Computed values

formula; space group; case; theory; remark; ³⁹K isotropic hyperfine coupling constant A_iso [MHz]; b for ³⁹K (A∥ = a + 2b) [MHz]
β-Ga2O3; C2/m, monoclinic; K dopant on a Ga site, charge -1, spin 1/2, on the Ga site with 6 O at a mean 2.00 Å, about C1 symmetry, nucleus: K with 7 O at 2.29 to 2.99 Å, part of the defect, 2.35 Å from the atom with the most spin; r²SCAN on HSE06 geometries; "this charge is never the stable one; the isotropic part lacks core polarization"; 6.14; 5.20